DFT results

Crystal; Symmetry; System; Functional; Remark; CBM depth below vacuum [eV]
ZnLi2SiS4; No. 82; (100) surface, 13.8 Å thin film; HISS; -; 3.01
HBiSe2O6; No. 36; atomically thin sheet, number of layers: 1; HSE12; doubtful; 2.33
lithium beryllium arsenide (LiBeAs); No. 186; (11-20) surface, 5.8 Å thin film; GGA-PBEsol; -; 4.00
ordered Cd0.2Hg0.4Zn0.4Se; No. 160; (11-20) surface, 6.3 Å thin film; HSE; -; 4.03
AlIn2NP2; No. 44; (010) surface, 5.9 Å thin film; HSE; -; 4.26
Ruddlesden-Popper Ba2SnO4; I4/mmm; (100) surface, 6.2 Å film; GGA-PBEsol; -; 2.30
SrSO3; No. 11; (010) surface, 5.3 Å thin film; GGA-PBEsol; -; 1.58
ordered BiSbS1.5Se1.5; -; point defect V_Se (q = 0) (next to 3 Bi and 2 Sb) in a sheet, supercell size: 30 atoms; GGA-PBEsol; doubtful: it relaxed to a cell whose proportions differ from the given one's by over 8%; 4.57
SnSTe; Imma; (110) surface, 8.3 Å film; r²SCAN; doubtful: this method may have relaxed the cell to another structure than the given one; 5.05
MoO2Cl2; Cc; sheet, 1 layer; rVV10; -; 6.03
gallium tin iodide (Ga2SnI6); No. 146; atomically thin sheet, thickness of 2 layers; HSE06+D3; -; 3.42
Zn3S2Se; No. 36; (110) surface, 7.6 Å thin film; r2SCAN+SOC; -; 3.30